DFT results

Within SevenNet-l3i5 (machine-learned potential), tetragonal Pd3Pt2 [I4/mmm, no. 139] ((110)-plane biaxial strain: +1.5%) is found to have a volume of 15.6 Å³ per atom. SrO2 [Cmcm] (+0.75% uniaxial strain along [001]) was studied in DFT (r2SCAN), where its lowest optical phonon at the zone centre (negative if imaginary) equals 92.71 cm⁻¹, its mean electronic relative permittivity equals 2.666 and its long-wavelength refractive index (mean over directions) equals 1.633. orthorhombic Co2TaB4 [Immm, no. 71] was studied in hybrid DFT (HSE06) (remark: without LO-TO splitting), where its top optical phonon equals 835 cm⁻¹. tetragonal In2RhAu [P4/mmm, no. 123] (cell parameters taken from IrRhIn2) was studied in DFT (r2SCAN), where its density of states within about 0.2 eV of the Fermi level equals 0.337 states/eV per atom, its mean Fermi velocity equals 8.703 10⁵ m/s, its Drude plasma energy (mean over directions) equals 6.719 eV, its Drude plasma energy (in the basal plane) equals 7.167 eV, its Drude plasma energy (along c) equals 5.718 eV and its resistivity times mean free path, ρλ (mean over directions) equals 10.25 10⁻¹⁶ Ω m².